DFT results

## Sb8Se5S7 [Pm]
PET-MAD-S 1.6+D3(BJ) (machine-learned potential) results
atomic volume: 26.0 Å³/atom

## GaIn3P4 [P1], Zn substitutional on In (site 3 of 3), 1/12 substitution
r2SCAN meta-GGA results
unit-cell parameter a: 4.053 Å
b: 7.045 Å
unit cell dimension c: 7.080 Å
mean distance between the dopant and its 4 nearest neighbours: 2.373 Å
relative change in volume per atom: -1.750 %